[r²SCAN's bands fitted to HSE06's (without spin-orbit coupling)] BiRhTe (P213, cubic), temperature: 600, bands: hse06, doping: 19: band gap of the bands used, in HSE06, negative for an overlap = 0.36 eV
[r²SCAN's bands fitted to HSE06's (without spin-orbit coupling)] MgZnSc3SbS8 (R3m), temperature: 300, bands: hse06, doping: 20: band gap of the bands used, in HSE06, negative for an overlap = 1.06 eV
[r²SCAN's bands fitted to HSE06's (without spin-orbit coupling)] LuBi (P-6m2, hexagonal), temperature: 600, bands: hse06, doping: 20: band gap of the bands used, in HSE06, negative for an overlap = -0.09 eV